First-principles data

ZnCd2Se3 (I2_12_12_1) was studied in PBEsol, where its formation energy per atom equals -0.5 eV per atom.
Within PBEsol, BaRu2BGe2 (P4/mmm) is found to have a formation energy per atom of -0.4 eV per atom.
Within PET-MAD-S 1.6 (machine-learned potential), SrMgAg5 (I-4m2) is found to have a formation energy per atom of -0.2 eV per atom.
Within PET-MAD-S 1.6 (machine-learned potential), ZnIn4As4Se (R3m) is found to have a formation energy per atom of -0.4 eV per atom.
Ag2Cu3Al3 (R32) was studied in PET-OMAD-S (machine-learned potential), where its formation energy per atom equals -0.1 eV per atom.
SrCuIn2Ge (I4mm) was studied in rev-vdW-DF2, where its formation energy per atom equals -0.4 eV per atom.
Within MACE-MPA-0 (machine-learned potential), AgCu (Pm-3m) is found to have a formation energy per atom of 0.1 eV per atom.
Within PBEsol, half-Heusler ZrRuTe is found to have a formation energy per atom of -0.7 eV per atom.
IrPtNi2Si2 (P4mm) was studied in HSE06, where its formation energy per atom equals -0.7 eV per atom.
In2SiSTe2 (P3m1) was studied in SOGGA11 (remark: doubtful: it relaxed to a cell whose proportions differ from the given one's by over 8%), where its formation energy per atom equals -0.2 eV per atom.
Within PET-OMat-S (machine-learned potential), Na2ZnSnSe2S2 (C2) is found to have a formation energy per atom of -0.8 eV per atom.
Mg2SCl2 (P-3m1) was studied in rev-vdW-DF2, where its formation energy per atom equals -1.9 eV per atom.
Within AM05, TiTaW2Mo4 (P4/mmm) is found to have a formation energy per atom of -0.1 eV per atom.
TaTiGe (Fmmm) was studied in r2SCAN, where its formation energy per atom equals -0.5 eV per atom.
InAl2AsBi2 (P3m1) was studied in PET-MAD-S 1.6 (machine-learned potential), where its formation energy per atom equals -0.1 eV per atom.
Within LDA, Ti2BTe (R-3m) is found to have a formation energy per atom of -0.6 eV per atom.
SnTaNbSO5 (Cm) was studied in SevenNet-0 (machine-learned potential), where its formation energy per atom equals -2.1 eV per atom.
Pt4AlGa3Ge4 (P-43m) was studied in HSE06, where its formation energy per atom equals -0.6 eV per atom.
Within LDA, YAl3O6 (R-3) (remark: doubtful: it includes the strain energy of another functional's geometry) is found to have a formation energy per atom of -3.4 eV per atom.
Within r2SCAN, ScTiN (P3m1) is found to have a formation energy per atom of -1.4 eV per atom.
Ca2Au2AsP (C2/m) was studied in r2SCAN, where its formation energy per atom equals -1.0 eV per atom.
Within r2SCAN, BeO (F-43m) is found to have a formation energy per atom of -3.0 eV per atom. As measured, BeO (P63mc) has a formation enthalpy of -599 kJ/mol (298 K).
K3TlIn2I6 (Cm) was studied in LDA (remark: doubtful: it includes the strain energy of another functional's geometry), where its formation energy per atom equals -1.2 eV per atom.
Ba2CaTe3 (P-3m1) was studied in r2SCAN, where its formation energy per atom equals -2.0 eV per atom.